Calculated properties

α-cristobalite SiO₂(101) surface with 4.9 NH₂/nm², band of the rock of NH2 bonded to Si (mixed with the motion of the slab's own bonds; Si-N stretch of NH2 bonded to Si; 4 modes per cell) at the reacting site after the step N-H* + HfCl4 → N-HfCl3* + HCl, 1.6 nm² supercell
functional: rev-vdW-DF2
remark: such values missed their lab check in r2SCAN+rVV10; one of several forms of this termination; the product may have lower forms
harmonic wavenumber (intensity-weighted mean): 884 cm-1

cubic ZnS (F4̄3m), [111] tensile deformation with full transverse and shear relaxation
functional: DFT (PBEsol)
true tensile stress (at 1% tensile strain): 1.22 GPa
true tensile stress (at 2.5% tensile strain): 3.02 GPa
true tensile stress (at 5% tensile strain): 5.94 GPa
true tensile stress (at 7.5% tensile strain): 8.69 GPa
true tensile stress (at 10% tensile strain): 11.1 GPa
true tensile stress (at 12.5% tensile strain): 12.8 GPa

hydroxylated (1̄11) surface of monoclinic HfO₂ with 2.3 terminal OH/nm² and 2.3 bridging OH/nm², band of the antisymmetric In-C stretch of CH3 bonded to In (one mode per cell) at the reacting site after the step O-H* + InMe3 → O-InMe2* + CH4, 1.3 nm² supercell
functional: DFT (PBEsol)
remark: another conformer than in r2SCAN+rVV10; the product may have lower forms
mean length of the stretching bonds: 2.141 Å

the gas-phase abstraction ZrF4 + SiCl3 → ZrF3 + SiCl3F
functional: transition-state theory with Eckart tunneling on CCSD(T)//ωB97X-D3(BJ)
remark: not checked against measurements; its basis overbinds saddles with such heavy atoms, so the barrier is probably too low
log10 of the rate constant in cm³ molecule⁻¹ s⁻¹ (100 °C, high-pressure limit): -18.1
log10 of the rate constant in cm³ molecule⁻¹ s⁻¹ (200 °C, high-pressure limit): -17.4
log10 of the rate constant in cm³ molecule⁻¹ s⁻¹ (300 °C, high-pressure limit): -16.9
log10 of the rate constant in cm³ molecule⁻¹ s⁻¹ (400 °C, high-pressure limit): -16.5